compound  case  method  remark  result
clean ruthenium (0001) surface  reaction [C4H9S]* + RuCp2 → C5H5* + [C4H9S]Ru(C5H5) (RuCp2 = bis(cyclopentadienyl)ruthenium) at a full inhibitor layer of butanethiol (bound by BuSH → C4H9S* + ½ H2; 5.7 per nm²), 1.57 nm² cell  r²SCAN+rVV10  not checked against measurements  reaction energy (from the separated reactants to the separated products) 2.93 eV
reaction MoHCp(CO)3* → MoCp(CO)3* + H* on Mo(110)  -  rev-vdW-DF2  this method puts whole depositions too far uphill  reaction energy (each species adsorbed separately) -1.09 eV